First-principles data

Calculations on LiAlSn2O6 in R3, #146 with rigid-ion Morse (force field) yield a volume of 10.6 Å³ per atom.